HSE06 predicts that substitutional Al on the W site in freestanding 2H-WSe2 monolayer (remark: the spin is unsure; such sites, shapes and spins missed their lab check) has an overall spin moment when the charge is +1 of 2 Bohr magnetons, an overall spin moment when the charge is 0 of 3 Bohr magnetons and an overall spin moment when the charge is -1 of 2 Bohr magnetons.
HSE06 predicts that substitutional Ru on the S site in freestanding 2H-WS2 monolayer (remark: such sites, shapes and spins missed their lab check) has an overall spin moment when the charge is +1 of 3 Bohr magnetons, a distance from Ru to the nearest W atom, charge state q = +1 of 2.66 angstrom, a net atomic charge of Ru from Bader analysis, charge state +1 of 0.25 e, an overall spin moment when the charge is 0 of 2 Bohr magnetons, a distance from Ru to the nearest W atom, charge state q = 0 of 2.65 angstrom and a net atomic charge of Ru from Bader analysis, charge state 0 of 0.05 e.
HSE06 predicts that As on Ga's site with added H near the interface of Al2O3 on As-terminated In0.5Ga0.5As(001) (in the In0.5Ga0.5As, 8.3 Å away from interface 1 with Al2O3, top (001) face, arsenic termination) (remark: one site in one model; the passivant doesn't stay bonded at the defect) has a spin-only total magnetic moment of the supercell, charge state +1 of 0.00 Bohr magnetons.
HSE06 gives F on Se's site in free-standing monolayer InSe (remark: such sites, shapes and spins missed their lab check) an overall spin moment when the charge is +1 of 0.0 Bohr magnetons, a distance from F to the nearest In atom, charge state q = +1 of 2.37 angstrom, a net atomic charge of F from Bader analysis, charge state +1 of -0.83 e, an overall spin moment when the charge is 0 of 1 Bohr magnetons, a distance from F to the nearest In atom, charge state q = 0 of 2.17 angstrom and a net atomic charge of F from Bader analysis, charge state 0 of -0.83 e.
HSE06 predicts that an N vacancy in the near-interface region of SiO2 on polar-face GaN (3.9 Å into the GaN from interface 1 (Ga-face (0001) GaN against SiO2), site bonded to 4 Ga) (remark: one site in one model) has a spin-only total magnetic moment of the supercell, charge state +2 of 1 Bohr magnetons, a shortest Ga-Ga distance across the vacancy in charge state +2 of 3.48 angstrom and a largest atomic Hirshfeld spin population, on Ga, charge state +2 of 0.17 Bohr magnetons.
HSE06 predicts that O-site C in free-standing SnO single layer (remark: such sites, shapes and spins missed their lab check) has an overall spin moment when the charge is +2 of 0.0 Bohr magnetons, a distance from C to the nearest O atom, charge state q = +2 of 1.25 angstrom, a net atomic charge of C from Bader analysis, charge state +2 of 0.20 e, an overall spin moment when the charge is +1 of 1 Bohr magnetons, a distance from C to the nearest O atom, charge state q = +1 of 1.34 angstrom and a net atomic charge of C from Bader analysis, charge state +1 of -0.28 e.
HSE06 gives oxygen vacancy with incorporated hydrogen near the interface between amorphous SiO2 and the amorphous InGaZnO4 beneath it (d_int = 1.6 Å (in a-SiO2, from interface #1)) (remark: one site in one model; the passivant doesn't stay bonded at the defect) a spin-only total magnetic moment of the supercell, charge state +3 of 0.00 Bohr magnetons, a shortest bond distance from the H atom, to a neighbouring O, charge state +3 of 0.967 angstrom and a q_IAO(H), charge state +3 of 0.45 e.
HSE06 gives substitutional S on the Mo site in freestanding 2H-MoS2 monolayer (remark: such sites, shapes and spins missed their lab check) an overall spin moment when the charge is +1 of 1 Bohr magnetons, an overall spin moment when the charge is 0 of 0.0 Bohr magnetons and an overall spin moment when the charge is -1 of 1 Bohr magnetons.
HSE06 predicts that oxygen vacancy with incorporated fluorine near the interface between amorphous HfO2 and the amorphous In3GaZn2O8 beneath it (d_int = 1.2 Å (in a-In3GaZn2O8, from interface #1)) (remark: one site in one model) has a spin-only total magnetic moment of the supercell, charge state +1 of 0.00 Bohr magnetons, a shortest bond distance from the F atom, to a neighbouring In, charge state +1 of 2.083 angstrom and a q_IAO(F), charge state +1 of -0.51 e.
HSE06 gives B replacing one Si atom near the interface of the SiO2/Si(001) stack after H addition (3.7 Å on the silicon side of interface no. 1) (remark: one site in one model; the passivant doesn't stay bonded at the defect) a spin-only total magnetic moment of the supercell, charge state -2 of 0.00 Bohr magnetons.
HSE06 gives an adatom of Au on free-standing monolayer PdS2 (pentagonal) (remark: such sites, shapes and spins missed their lab check) an overall spin moment when the charge is +1 of 0.0 Bohr magnetons, a distance from Au to the nearest S atom, charge state q = +1 of 2.25 angstrom, a vertical distance of Au above the outermost atomic plane, charge +1 of 2.07 angstrom, a net atomic charge of Au from Bader analysis, charge state +1 of 0.28 e, an overall spin moment when the charge is 0 of 1 Bohr magnetons and a distance from Au to the nearest S atom, charge state q = 0 of 2.40 angstrom.
HSE06+D3(BJ) predicts that an O vacancy near the interface of amorphous HfO2 on monolayer MoS2 (4.2 Å into the amorphous HfO2 from interface 1, at a site bonded to 3 Hf) (remark: one site in one model) has a spin-only total magnetic moment of the supercell, charge state 0 of 0.00 Bohr magnetons and a shortest Hf-Hf distance across the vacancy in charge state 0 of 3.43 angstrom.
HSE06 gives an N dangling bond (backed by two Si) with added H near the interface of SiO2 on Si3N4 (model 2) (d_int = 2.7 Å (in a-Si3N4, from interface #2)) (remark: one site in one model) a spin-only total magnetic moment of the supercell, charge state 0 of 0.00 Bohr magnetons.
HSE06 predicts that an N vacancy in the near-interface region of Si3N4 on polar-face GaN (amorphous Si3N4 on GaN(0001) (Ga face), interface no. 1, 3.4 Å from the interface into the Si3N4, site with 3 Si nearest neighbours) (remark: one site in one model) has a spin-only total magnetic moment of the supercell, charge state 0 of 1 Bohr magnetons, a shortest Si-Si distance across the vacancy in charge state 0 of 2.71 angstrom and a largest atomic Hirshfeld spin population, on Si, charge state 0 of 0.27 Bohr magnetons.
HSE06 gives an O vacancy near the interface of amorphous HfO2 on amorphous InGa3Zn2O8 (0.2 Å into the amorphous HfO2 from interface 1, at a site bonded to 2 Hf + 1 In) (remark: one site in one model) a spin-only total magnetic moment of the supercell, charge state 0 of 0.00 Bohr magnetons and a shortest distance between neighboring atoms across the vacancy, Hf-In, charge state 0 of 2.97 angstrom.
HSE06 predicts that interstitial Co inside the layer in free-standing monolayer 1T-SnS2 (remark: the same atoms are lower as another defect; such sites, shapes and spins missed their lab check) has an overall spin moment when the charge is -1 of 2 Bohr magnetons, a distance from Co to the nearest S atom, charge state q = -1 of 2.25 angstrom and a net atomic charge of Co from Bader analysis, charge state -1 of 0.53 e.